wurtzite gallium nitride, Ga-Cd pair (Ga(i)–Cd(Ga)), charge +1, spin 1/2, about Cs symmetry, nucleus: Cd with 3 N at 2.05 to 2.21 Å and 1 Ga at 2.43 Å, part of the defect, 2.43 Å from the atom with the most spin / hybrid DFT (HSE06) (remark: this charge is never the stable one; the isotropic part lacks core polarization) / smallest-magnitude principal value of the ¹¹¹Cd hyperfine tensor -4.54 MHz / ¹¹¹Cd principal hyperfine coupling of intermediate magnitude 35.6 MHz / largest-magnitude principal value of the ¹¹¹Cd hyperfine tensor 35.8 MHz